DFT results

crystal  symmetry  functional  shear modulus (Hill average) [GPa]  Young's modulus (Hill average) [GPa]  elastic constant C11 [GPa]  elastic constant C12 [GPa]  elastic constant C13 [GPa]  elastic constant C33 [GPa]
trigonal MgPtF6 (magnesium platinum fluoride)  P-31c  SevenNet-0 (machine-learned potential)  24.22  60.12  56.15  20.39  30.86  84.12
tetragonal Sc4Sb2PSe  P4/mmm  PET-OMat-S (machine-learned potential)  42.60  107.4  174.4  23.94  24.40  177.1